Calculated properties

With DFT-r2SCAN, we obtain for a (110) slab of Au$_{2}$HfAl (space group No. 225) a workfunction of 4.65 eV.

With r2SCAN+U, we obtain for Ni$_{37}$Ir$_{2}$O$_{40}$ (space group No. 2) a net magnetic moment μ of 0.03 μB/atom.

With DFT-r2SCAN, we obtain for W$_{2}$Ni$_{3}$Si (space group No. 166) a formation energy from the elements of -0.31 eV per atom.

Calculations on a (100) slab of BaNd$_{2}$S$_{4}$ (space group No. 62) with r2SCAN+rVV10 (remark: perhaps lowered by a distortion) yield a specific surface energy of 0.73 J m-2.

With DFT-r2SCAN, we obtain for SrSi(BO$_{3}$)$_{2}$ (space group No. 72) a compression modulus of 72 GPa.

Calculations on a (001) slab of MoBe$_{2}$ (space group No. 139) with DFT-r2SCAN yield a workfunction of 3.57 eV.

With DFT-HSE06, we obtain for Cs$_{4}$Bi$_{2}$O$_{5}$ (space group No. 2) a calculated band gap E$_{g}$ of 3.42 eV.

Calculations on Ba$_{2}$CoNbO$_{6}$ (space group No. 139) with DFT-r2SCAN (remark: the magnetic order is undecided) yield a net magnetic moment μ of 0.40 μB/atom.

Calculations on La$_{4}$Ir$_{3}$ (space group No. 220) with r2SCAN+rVV10 yield a compression modulus of 77 GPa.

With DFT-r2SCAN, we obtain for the (01-12) surface of Pt14ZnGe (space group R3m) a specific surface energy of 1.52 J m-2.

Calculations on BaLaH$_{3}$O (space group No. 129) with DFT-HSE06 yield a calculated E$_{g}$^dir of 2.53 eV and a calculated E$_{g}$^SOC of 2.32 eV.

With DFT-r2SCAN, we obtain for a neutral O vacancy in NaCa3Mn6O16 (space group Cm) (O-rich) a formation energy of 1.22 eV.

Calculations on Ni$_{5}$SnSi (space group No. 123) with DFT-r2SCAN yield a net magnetic moment μ of 0.00 μB/atom.

Calculations on (NH$_{4}$)$_{3}$NaSn$_{4}$F$_{12}$ (space group No. 1) with DFT-r2SCAN yield a self-trapping energy E$_{ST}$ of a hole of 1.51 eV and a single-particle level of the hole polaron measured from the VBM of 3.32 eV.

With DD-r2SCANH with spin-orbit coupling, we obtain for Y$_{2}$O$_{2}$(SO$_{4}$) (yttrium oxysulfate) (space group No. 15) a calculated band gap E$_{g}$ of 8.49 eV.

Calculations on the (110) surface of Pt8Al (space group I4/mmm) with DFT-r2SCAN yield a workfunction of 5.48 eV.

With GW (G0W0@r2SCAN), we obtain for HgCdIn4Se8 (space group F-43m) (start: r²SCAN) a calculated band gap E$_{g}$ of 0.68 eV.

Calculations on Tc$_{23}$Ni$_{6}$Pd$_{15}$ (space group No. 6) with DFT-r2SCAN yield a formation energy from the elements of -0.06 eV per atom.

With r2SCAN+rVV10, we obtain for a (100) slab of Ba$_{2}$PdH$_{4}$ (space group No. 1) (remark: perhaps lowered by a distortion) a specific surface energy of 0.70 J m-2.

Calculations on Bi$_{2}$Cr$_{3}$O$_{12}$ (space group No. 15) with r2SCAN+rVV10 yield a compression modulus of 66 GPa.

With the study of a defect (r2SCAN, against HSE06's band edges, with one trapped carrier's self-interaction removed), we obtain for a substitutional Li impurity at the Mg site ($\mathrm{Li_{Mg}}$) in Mg$_{2}$ZnBeTe$_{4}$ (space group No. 82) an E$_{form}$ (mid-gap Fermi level, growth conditions favoring the defect) of -0.29 eV.

Calculations on Sc$_{15}$Co$_{16}$Ni$_{17}$ (space group No. 216) with DFT-r2SCAN yield a formation energy from the elements of -0.35 eV per atom.

With DFT-r2SCAN, we obtain for Ti2Si (space group P6222) a volumetric mass density of 4.41 g cm⁻³, a decomposition energy ΔE$_{d}$ (compound minus competing phases) of 19 meV per atom, an E$_{coh}$ per atom of 5.37 eV per atom and a DOS(E$_{F}$) of 0.46 per eV per atom.

Calculations on TiTaPb (space group P4/nmm) with DFT-r2SCAN yield an average volume per atom of 22.1 Å³/atom.